crystal  symmetry  system  method  electron affinity (EA) [eV]
monoclinic RbMgMnCl6 (100)  C2  13.0 Å film  DFT-HSE06  6.07
rhombohedral PbSnPo2 (11-20)  R-3m  9.2 Å film  BEEF-vdW  4.18
tetragonal Ga4P3Sb (100)  I-42m  14.0 Å film  DFT-PBEsol  4.47
monoclinic Co2V2O7 (010)  C2/m  4.2 Å film  DFT-r2SCAN  4.54
trigonal Cd2SnS2Se (11-20)  P3m1  4.0 Å film  r2SCAN+D3(BJ)  3.28
orthorhombic Sc2Se2Te (100)  Immm  3.9 Å film  DFT-HSE06  3.87
cubic Eu2RuH6 (110)  Fm-3m  7.8 Å film  DFT-HSE06  2.04
In2AlSb3  Imm2  (010) surface, 20.3 Å film  DFT-r2SCAN  3.84
monoclinic InAl3P4 (010)  Cm  9.8 Å film  DFT-HSE06  3.66
monoclinic Ge2Si5C (010)  Cm  7.3 Å film  DFT-r2SCAN  4.44
rhombohedral MnNiF6 (11-20)  R-3  12.4 Å film  HISS  9.03
CaHOAt  C2/m  (010) surface, 8.3 Å film  DFT-PBEsol  2.33